MACE-MPA-0 (machine-learned potential) gives BiNiIn (#216) a lowest optical phonon at the zone centre (negative if imaginary) of 109.1 cm⁻¹. EAM (force field) gives Cu₄Pd₅W (#123) (remark: doubtful: it relaxed to a cell whose proportions differ from the given one's by over 8%) a lowest optical phonon at the zone centre (negative if imaginary) of 40.55 cm⁻¹. PET-MAD-S 1.6 (machine-learned potential) gives Au₄Pd₂Ca (#139) a lowest optical phonon at the zone centre (negative if imaginary) of 42.59 cm⁻¹. PET-MAD-S 1.6 (machine-learned potential) predicts that Rb2NaRhBr6 (P-3m1) has a lowest optical phonon at the zone centre (negative if imaginary) of 18.05 cm⁻¹.